Compound & Symmetry & System & Method & Remark & Result \\
\hline
AgHF2 & R-3m & - & PBE+D4 & without LO-TO splitting & top zone-centre optical mode 1462 cm⁻¹ \\
Cd3In2GeO8 & Cm & -1% biaxial strain parallel to (001) & DFT-PBEsol & - & mean atomic volume 13.4 Å³/atom \\